| Crystal | Theory | Remark | log10 of the forward rate constant in site⁻¹ s⁻¹ at 200 °C and unit coverages | log10 of the forward rate constant in site⁻¹ s⁻¹ at 300 °C and unit coverages | log10 of the forward rate constant in site⁻¹ s⁻¹ at 400 °C and unit coverages | log10 of the reverse rate constant in s⁻¹ at 300 °C, per site at unit coverages |
|---|---|---|---|---|---|---|
| the reaction Ru(Cp)* + O* → Ru* + cyclo[CH(O)CHCHCHCH]* on Ru(10-11) | harmonic transition-state theory on RPBE//rev-vdW-DF2 | the path may rise further; a lower path, on which other bonds change too, may exist; only an estimate, as no saddle converged | -21.0 | -15.3 | -11.4 | 1.0 |
| the reaction MoCp(CO)2(NO)* + O* → Mo(CO)2(NO)* + cyclo[CH(O)CHCHCHCH]* on Mo(111) | harmonic transition-state theory on r²SCAN+rVV10//rev-vdW-DF2 | the same calculation in rev-vdW-DF2 missed its lab check on barriers; only an estimate, as no saddle converged | -12.8 | -8.5 | -5.4 | 2.3 |